Calculated properties

[r²SCAN] MnRu2TiV4(201) (P4/mmm): surface energy = 2.86 J/m²
[r²SCAN] MgCd2O3 (Cmc21), (100) surface: surface energy = 1.03 J/m²
[r²SCAN] Ge5Hf3O24Sr8(001) (I4/mmm): surface energy = 1.22 J/m²
[r²SCAN] Mo2Si6V(211) (Immm): surface energy = 2.45 J/m²
[r²SCAN] MoPt2-type Pt2V(015) (Immm): surface energy = 2.20 J/m²
[r²SCAN] orthorhombic LaO3Rh(210): surface energy = 1.67 J/m²
[r²SCAN+rVV10] NiAs-type MgTe(10-12): surface energy = 0.55 J/m²
[r²SCAN] CdS4Tb2(100) (Fd-3m), another cut (remark: may be polar): surface energy = 0.77 J/m²
[r²SCAN] Cu3Ga2NaNb2O12(210) (Pn-3): surface energy = 1.25 J/m²
[r²SCAN] Ca3NSb(110) (Pm-3m) (remark: may be polar): surface energy = 1.69 J/m²
[r²SCAN] V2W(001) (I4/mmm): surface energy = 2.97 J/m²
[r²SCAN] ordered Rb2Li2CuGaSe2.5S1.5(12-1) (C2): surface energy = 0.40 J/m²
[r²SCAN] LaPbPd2(001) (Pmma): surface energy = 0.50 J/m²
[r²SCAN] B2 GaRh(100) (Pm-3m): surface energy = 1.52 J/m²
[r²SCAN] ordered ScTe0.75Se0.25(201) (Cmmm): surface energy = 0.44 J/m²
[r²SCAN+rVV10] Bi4La3Pd3(110) (I-43d): surface energy = 0.98 J/m²
[r²SCAN] F6GeTi(010) (P1): surface energy = 0.22 J/m²
[r²SCAN] Al2FeOsTa2(110) (C2/m): surface energy = 2.45 J/m²
[r²SCAN] Cs2O4W(001) (Pnma): surface energy = 0.21 J/m²
[r²SCAN+rVV10] Sn (P6/mmm), (0001) surface: surface energy = 0.65 J/m² [experiment: Sn (I41/amd): mean surface energy = 0.685 J/m² (in Sn vapour, wire stretching)]
[r²SCAN] CoFeTa(301) (Imma): surface energy = 3.01 J/m²
[r²SCAN] ErGe2Rh3(101) (Imma): surface energy = 1.53 J/m²
[r²SCAN+rVV10] ClI2La(001) (P21/m): surface energy = 0.21 J/m²
[r²SCAN] Ca2DyO6Ta(010) (P21/c): surface energy = 1.31 J/m²